Computed values

Q: What does DFT-PBE give for the CsNi4S4(010) surface in Cmmm, orthorhombic (alternative termination, non-spin-polarized)?
A: The surface energy is 0.27 J/m².

Q: What does DFT-PBE give for the RbBaPt4(111) surface in F-43m, cubic?
A: The surface energy is 0.69 J/m².

Task: estimate the DFT-PBE result for the B1 ScN(100) surface.
Answer: surface energy 1.17 J/m²

Task: estimate the DFT-PBE result for the (111) surface of NaScPd2 in Fm-3m.
Answer: surface energy 0.79 J/m²

Q: What does DFT-PBE give for the La3Ac(100) surface in Pm-3m, cubic?
A: The surface energy is 0.69 J/m².

Q: What does DFT (r2SCAN) give for the SrTaAsS(0001) surface in P63mc, hexagonal (remark: may be polar)?
A: The surface energy is 1.10 J/m².

Q: What does DFT (r2SCAN) give for the As(221) surface in Pm-3m, cubic?
A: The surface energy is 0.26 J/m².

Q: What does DFT (r2SCAN) give for the (001) surface of Ba2PtAg in P21/m?
A: The surface energy is 0.34 J/m².

Q: What does DFT (r2SCAN) give for the Mg2GaB3(0001) surface in P-3m1, trigonal?
A: The surface energy is 1.05 J/m².

Task: estimate the DFT (r2SCAN) result for the TcPt3B(0001) surface in P-3m1, trigonal.
Answer: surface energy 1.63 J/m²

Q: What does r2SCAN+rVV10 give for the (11-22) surface of RbBeAs in P63/mmc?
A: The surface energy is 0.56 J/m².

Task: estimate the r2SCAN+rVV10 result for the Na3NbI2F6(01-12) surface in P-3, trigonal.
Answer: surface energy 0.19 J/m²